First-principles data

Compound & Case & Method & Restoring force on SiO at 88.03 fs [eV/Å] & Restoring force on SiO at 106.03 fs [eV/Å] & Restoring force on SiO at 125.53 fs [eV/Å] & Restoring force on SiO at 148.03 fs [eV/Å] & Restoring force on SiO at 172.03 fs [eV/Å] \\
\hline
Si$_{0.5}$Ge$_{0.5}$(100)-(2×1) with one H on each dimer atom, then O added at 6.5 per nm² & recoil ejection of SiO from the surface, kick along the outward normal to the group SiO as a whole with ligands that it shared with its neighbours, which has 2 Si-Si, 1 Si-Ge and 1 O-Si bonds to the surface and whose Si lies 3.56 Å below the highest atom, 1.22 nm² cell at 0 K, one trajectory after a recoil of 11.18 eV & r2SCAN molecular dynamics & 0.70 & 0.74 & 0.61 & 0.11 & 0.01 \\